DFT results

Within r2SCAN+rVV10, the etch step (*N)2Si(OH)2 + H2O(g) + H2O(g) → (*N)Si(OH)3 + *NH + H2O(g) (H2O breaking the Si-N back bond, with a second H2O as the proton's relay; once the site has reacted with 1 H2O; the site also has a dative bond to *NH2) on NH$_{2}$/NH-terminated β-Si$_{3}$N$_{4}$(0001) (6.0 NH$_{2}$/nm², 6.0 NH/nm²) (1.50 nm² cell) (remark: includes the relief of any strain from the step before; other bonds change too) is found to have a change in zero-point energy from isolated reactants to isolated products of 0.06 eV. A Si atom (bonded to 2 O at 1.57 to 1.61 Å, 1 H at 1.67 Å and 1 N at 1.68 Å; bonded to the added H; 1.5 Å into the amorphous SiO2 from the interface at the Si face (0001) of 4H-SiC) at an O vacancy with added H (charge +1; 0.8 Å into the amorphous SiO2 from the interface at the Si face (0001) of 4H-SiC) in a stack of nitrided 4H-SiC/SiO$_{2}$ stack with (0001) and (000-1) interfaces was studied in r2SCAN ΔSCF on HSE06 geometries (remark: atoms' shifts narrowly missed their lab check; one small model of the interface; a lower structure may be missing; the frozen core made Si's shifts 12% too large in test molecules), where its Si 2p chemical shift relative to the same atom in the absence of the defect equals 0.84 eV. An O atom (neighbours Ga at 1.77 Å (which has 4 O), Zn at 1.93 Å (4 O), Zn at 2.06 Å (4 O)) in amorphous Ga-Zn oxide (Ga:Zn = 1:1) (defect-free, quenched sample 2, 1 eV broadening, energy scale calibrated to ZnO's measured peak) was studied in r2SCAN with half a core hole (remark: such values missed their lab check; a learned potential made the glass), where its E$_{onset}$ (O K-edge, σ = 0.25 Mb) equals 531.79 eV, its O K-edge absorption centroid position in the 528–548 eV window equals 539.13 eV, its photon energy of the 1st of 3 absorption maxima at the oxygen K edge equals 536.7 eV, its O K-edge photoabsorption peak location (no. 2 of 3) equals 539.1 eV and its photon energy at the 3rd of 3 O K-edge absorption maxima equals 544.3 eV. Within DFT (r2SCAN), a defect pair of a missing oxygen atom and a missing oxygen atom in monoclinic hafnium dioxide [P2$_{1}$/c] (on the O site with 4 Hf neighbours at a mean 2.20 Å and the O site with 3 Hf neighbours at a mean 2.08 Å, net spin 1 μB at charge +1 and 0 μB at charge 0) (remark: the host also self-traps holes; such barriers missed their lab check, and real ones can be far lower) is found to have a ΔE$_{b}$ for hole capture, q = 0 (classical, from potential energy curves along the configuration coordinate) of 2.48 eV and a Marcus-theory energy barrier to hole capture, initial charge 0 of 2.47 eV. A Ga atom (bonded to 5 O; to 4 O without the defect; 3.83 Å from the defect) at interstitial H (charge -1; as H on metal; nearest metals Zn at 1.6 Å, Zn at 1.7 Å, Zn at 2.8 Å, Zn at 2.8 Å and Ga at 3.0 Å) in a-InGaZnO (In:Ga:Zn = 2:1:3) was studied in DFT (r2SCAN) (remark: not checked against measurements; a learned potential made the glass; usually not the lowest form at this charge; without the cell's charged background, about 0.2 eV higher per unit of positive charge; with the core hole its sign may differ), where its Ga 1s binding energy shift in the initial-state approximation, relative to the Ga mean in the pristine film equals -0.06 eV and its initial-state ΔBE(Ga 1s) vs. the same atom without the defect equals -0.38 eV. Within r2SCAN+rVV10//rev-vdW-DF2, decomposition of adsorbed CH$_{3}$C(O)$_{2}$CHC(C)O to adsorbed CH$_{3}$C(O)$_{2}$CHCO and adsorbed atomic carbon on the Ir(100) surface (remark: not checked against measurements) is found to have a ΔE$_{rxn}$ (species adsorbed separately) of -0.97 eV. Within rev-vdW-DF2, SiHI$_{2}$ on Si-terminated Mo$_{3}$Si(110) with a preadsorbed N(CH$_{3}$)$_{2}$ density of 3.7 × 10¹⁴ cm⁻² (1.35 nm² cell) (remark: the layer rearranges into a higher form than its reference, and a lower one may exist; the search may have missed a lower arrangement of the layer) is found to have an adsorbate net charge from Bader charge analysis of -0.60 e, a change in work function due to adsorption of 0.78 eV and a top harmonic vibrational frequency of the adsorbed species of 1435 cm-1. An In atom (bonded to 6 O; 3.88 Å from the defect) at an O vacancy with one H 4.1 Å away (charge -1; as H on metal; the missing O was bonded to 2 In and 2 Zn; the metals nearest to the vacant site are Zn at 1.6 Å, In at 1.8 Å, In at 2.5 Å, In at 3.1 Å and Zn at 3.3 Å) in amorphous In-Zn mixed oxide with a molar In-to-Zn ratio of 1:1 was studied in DFT (r2SCAN) (remark: such values missed their lab check, which had only other elements; a learned potential made the glass; metals trap two of the electrons, and in HSE06 such forms are almost never as stable as charge +1), where its ¹¹⁵In quadrupolar coupling constant C_Q equals 158 MHz and its asymmetry parameter of the nuclear quadrupole interaction equals 0.45.